First-principles data

We ran SOGGA on La4O (space group R-3m, no. 166) and found that its density of states within about 0.4 eV of the Fermi energy is 1.038 states/eV per atom.

When As substituting for Ru in RuO2 (space group P42/mnm) (1 in 8) is calculated with r2SCAN+D3(BJ)-ATM, the density of states within about 0.4 eV of the Fermi energy is 0.541 states/eV per atom.

When IrSn2 (space group Fm-3m, no. 225) is calculated with DFT-r2SCAN, the density of states within about 0.4 eV of the Fermi energy is 0.410 states/eV per atom.

We ran DFT-PBEsol on a neutral Ti-on-W antisite in TiW2 (space group Fd-3m) (24-atom cell) and found that its density of states within about 0.4 eV of the Fermi energy is 0.604 states/eV per atom.

When TaW2CrN4 (space group P1) is calculated with DFT-PBEsol, the density of states within about 0.4 eV of the Fermi energy is 0.412 states/eV per atom and the maximum site-projected spin moment is 1.823 μB.

We ran DFT (LDA) on neutral antisite bismuth on the magnesium sublattice (10-fold site) in Mg6AuBi2 (space group P-62m, no. 189) (27-atom host supercell) and found that its density of states within about 0.4 eV of the Fermi energy is 0.305 states/eV per atom.

We ran BEEF-vdW on zinc incorporated on the aluminum sublattice (12-fold site) in NpAl4 (space group C2/c, no. 15) (sublattice concentration 1/24) (remark: not the ground state) and found that its density of states within about 0.4 eV of the Fermi energy is 1.146 states/eV per atom, its DOS spin polarization near EF is 62.08 %, its net spin magnetisation per cell is 24.76 μB and its maximum site-projected spin moment is 3.746 μB.

We ran HISS on copper incorporated on the rhodium sublattice (site 2 of 3) in Ru11Rh3 (space group P3m1, no. 156) (dopant: Cu, 11.1%) (remark: doubtful: the differences between the cells may be largely numerical noise or rounding) and found that its density of states within about 0.4 eV of the Fermi energy is 0.670 states/eV per atom.

When a neutral cobalt vacancy in Hf2FeIr2CoGa2 (space group P-4m2, no. 115) (32-atom host supercell) is calculated with DFT-r2SCAN (remark: doubtful: the run may have ended in a false, metastable or unconverged electronic or spin state), the density of states within about 0.4 eV of the Fermi energy is 0.433 states/eV per atom, the DOS spin polarization near EF is 0.19 %, the net spin magnetisation per cell is 9.344 μB and the maximum site-projected spin moment is 2.320 μB.

We ran DFT-r2SCAN on a neutral zinc vacancy (site 1 of 2) in BaSrZn2 (space group R3m, no. 160) (28-atom host supercell) and found that its density of states within about 0.4 eV of the Fermi energy is 0.951 states/eV per atom.

We ran r2SCAN+D3(BJ)-ATM on a neutral aluminum vacancy in Ti7Al6 (space group R-3m, no. 166) (52-atom host supercell) and found that its density of states within about 0.4 eV of the Fermi energy is 0.791 states/eV per atom.

When Hf substituting for W (15-fold site) in W5Si3 (space group C2/c) (1 in 20) is calculated with MS-B86bl, the density of states within about 0.4 eV of the Fermi energy is 0.510 states/eV per atom.

We ran DFT-HSE06 on Pb substituting for In in Sc2InSe (space group P63/mmc) (1 in 8) and found that its density of states within about 0.4 eV of the Fermi energy is 0.434 states/eV per atom.

When O substituting for C (site 1 of 2) in Nb4AlC3 (space group P63/mmc) (16.7% O) is calculated with MVS, the density of states within about 0.4 eV of the Fermi energy is 0.367 states/eV per atom.

When Hf6BGe2 (space group P31m, no. 157) is calculated with DFT-HSE06, the density of states within about 0.4 eV of the Fermi energy is 0.413 states/eV per atom.

We ran AM05 on bismuth incorporated on the niobium sublattice in Heusler NbRu2Al (sublattice concentration 1/8) and found that its density of states within about 0.4 eV of the Fermi energy is 0.121 states/eV per atom.

We ran DFT-HSE06 on manganese incorporated on the copper sublattice in TiCu3 (space group P63/mmc, no. 194) (sublattice concentration 1/18) (remark: doubtful: this method may have relaxed the cell to another structure than the given one) and found that its density of states within about 0.4 eV of the Fermi energy is 0.502 states/eV per atom.

We ran DFT-PBEsol on Y2ScCu3 (space group P4/mmm, no. 123) and found that its density of states within about 0.4 eV of the Fermi energy is 0.767 states/eV per atom.

We ran vdW-DF3-opt2 on Cu3In (space group Immm) and found that its density of states within about 0.4 eV of the Fermi energy is 0.267 states/eV per atom.

We ran TPSS on neutral antisite tin on the germanium sublattice (next to 3 Ge and 1 Sn) in Sn2Ge3 (space group I41, no. 80) (30-atom host supercell) and found that its density of states within about 0.4 eV of the Fermi energy is 0.058 states/eV per atom.

When TiTaV2Ge2 (space group P4mm, no. 99) is calculated with MS-B86bl, the density of states within about 0.4 eV of the Fermi energy is 0.483 states/eV per atom.

When a neutral indium vacancy in TmNi4In (space group F-43m, no. 216) (24-atom host supercell) is calculated with DFT-r2SCAN (remark: doubtful), the density of states within about 0.4 eV of the Fermi energy is 1.316 states/eV per atom and the net spin magnetisation per cell is 9.456 μB.

When bismuth incorporated on the tin sublattice in Ag6InSn (space group P-6m2, no. 187) (sublattice concentration 1/6) is calculated with DFT-r2SCAN, the density of states within about 0.4 eV of the Fermi energy is 0.279 states/eV per atom.

When Zr3Co8In (space group P3m1, no. 156) is calculated with DFT-r2SCAN, the density of states within about 0.4 eV of the Fermi energy is 0.984 states/eV per atom, the DOS spin polarization near EF is -43.86 % and the maximum site-projected spin moment is 1.545 μB.